We ran DFT (r2SCAN) on In on Si's site with added H near the interface of SiO2 on Si0.75Ge0.25(001) strained to Si (at a depth of 3.5 Å in the Si0.75Ge0.25 from interface 1) (remark: one site in one model; not checked against measurements) and found that its Eb,H (positive if bound) w.r.t. interstitial H 8.3 Å into Si0.75Ge0.25 at EF = EV(Si0.75Ge0.25) is 1.06 eV, its H trapping energy relative to the H interstitial 8.3 Å into Si0.75Ge0.25 (positive = bound), EF at the gap center of Si0.75Ge0.25 is 0.98 eV and its ΔEb (positive if bound) with respect to H_i 8.3 Å deep in the Si0.75Ge0.25, EF = E_CBM(Si0.75Ge0.25) is 0.41 eV.